{"formula": "Bi2 Ti5 Zn1", "sg": "I4/mcm, #140", "xc": "r2SCAN", "DOS at the Fermi level (SOC included) [per eV per atom]": 0.64}
{"formula": "Sc4 Se1 Te1", "sg": "P21/m, #11", "xc": "r2SCAN", "DOS at the Fermi level (SOC included) [per eV per atom]": 0.63}